Computed values

beta-trisilicon tetranitride, complex of H at an interstitial site and C on the N site, lowest-energy configuration for each charge state by r²SCAN (remark: not checked against measurements) -> lowest principal value of the elastic dipole (positive if it expands the crystal) (charge 0) 2.5 eV, middle principal value of the elastic dipole (positive if it expands the crystal) (charge 0) 7.6 eV, highest principal value of the elastic dipole (positive if it expands the crystal) (charge 0) 10.2 eV
cubic Y2O3 in Ia-3, Al on Y's site, in its lowest form at each charge by DD-r²SCAN (remark: the supercell may bias an open shell's anisotropy; not checked against measurements) -> lowest principal value of the elastic dipole (positive if it expands the crystal) (charge +1, Fermi level at the valence band top) -13.2 eV, middle principal value of the elastic dipole (positive if it expands the crystal) (charge +1, Fermi level at the valence band top) -12.1 eV, highest principal value of the elastic dipole (positive if it expands the crystal) (charge +1, Fermi level at the valence band top) -8.8 eV
4H-carborundum, complex of a C vacancy and P on the Si site, lowest-energy configuration for each charge state by r²SCAN (remark: not checked against measurements) -> lowest principal value of the elastic dipole (positive if it expands the crystal) (charge +1, Fermi level at the valence band top) -10.0 eV, middle principal value of the elastic dipole (positive if it expands the crystal) (charge +1, Fermi level at the valence band top) -10.0 eV, highest principal value of the elastic dipole (positive if it expands the crystal) (charge +1, Fermi level at the valence band top) 12.5 eV
HfZrO4 in Pc, Al on Hf's site next to N on O's site, an ordered alloy, in its lowest form at each charge by HSE06 (remark: the supercell may bias an open shell's anisotropy; not checked against measurements) -> lowest principal value of the elastic dipole (positive if it expands the crystal) (charge +3, Fermi level at the valence band top) -0.6 eV, middle principal value of the elastic dipole (positive if it expands the crystal) (charge +3, Fermi level at the valence band top) 3.1 eV, highest principal value of the elastic dipole (positive if it expands the crystal) (charge +3, Fermi level at the valence band top) 8.0 eV